An N atom (bonded to 3 C, and to Hf of the surface) of intact adsorbed NMe3 on bare monoclinic HfO2(-111) (coverage 0.76 per nm²) was studied in r²SCAN on r²SCAN+rVV10 geometries, where its Bader charge of N (ground state) equals -1.14 e, its Bader charge of N (with the core hole, counting its charge) equals -1.15 e and its adsorbate's gain of Bader electrons with the core hole (which overstates the charge transfer) equals 0.17.

Within r²SCAN on r²SCAN+rVV10 geometries, an N atom (in C4H13N2Si; bonded to 2 C and Si; accepting an H bond from N; one of 2 alike) of the adsorbed product of the step N-H* + SiH(NMe2)3 → N-SiH(NMe2)2* + HNMe2 on (111)-oriented TiN with one NH on every N site of the next growth layer (adsorbate coverage of 1.08 per nm²) (remark: an idealized termination; the product may have lower forms) is found to have a Bader charge of N (ground state) of -1.50 e and a range of the initial-state N 1s shifts over the like atoms (highest less lowest) of 0.12 eV.

Within r2SCAN, Ga on Al's site next to Sc on Al's site in wurtzite AlN in P63mc (charge 0) is found to have a Bader charge of N (one atom 1.2 Å from the defect's centre) of -2.07 e, a Bader charge of N (one atom 2.1 Å from the defect's centre) of -2.27 e, a Bader charge of N (mean over 2 atoms 2.5 Å from the defect's centre) of -2.21 e, a Bader charge of N (one atom 3.1 Å from the defect's centre) of -2.27 e, a Bader charge of N (one atom 3.2 Å from the defect's centre) of -2.27 e and a Bader charge of N (one atom 3.4 Å from the defect's centre) of -2.22 e.

Within r²SCAN on r²SCAN+rVV10 geometries, a surface N atom (bonded to 5 Ta, and to Si of the adsorbate; 0.6 Å below the adsorbate-free surface's top heavy atom) beside intact adsorbed Si2H6 on bare cubic TaN(100), distorted (coverage 0.65 per nm²) (remark: the thin slab distorts; the surface is metastable, as it has a lower form; at best metastable, as a reacted form is lower) is found to have a Bader charge of N (ground state) of -2.01 e and a Bader charge of N (with the core hole, counting its charge) of -1.61 e.

An interstitial iridium atom (Ir_i) in beta-silicon nitride (charge -3, atom: N with 4 Si at 1.80 to 1.95 Å, 2.8 Å from the defect) was studied in r2SCAN, where its Bader charge of N (ground state) equals -2.27 e and its change in the Bader charge of N (from the perfect crystal) equals 0.04 e.